DFT results

[r2SCAN+rVV10] MgMnZn4Sn6Sb3As9 (P1): ρ_calc = 5.35 g/cm^3, E_hull (compound itself excluded from the hull) = 47 meV/atom, atomization energy per atom = 3.05 eV/atom
[r2SCAN+rVV10] Al5LiTe8 (C2), (100)-oriented surface: ionisation energy = 5.51 eV
[DFT-r2SCAN] In2Hf2C (R-3m): B0 = 111 GPa
[DD-r2SCANH with spin-orbit coupling] CsZn4B3O9 (P2/c): calculated bandgap energy = 6.82 eV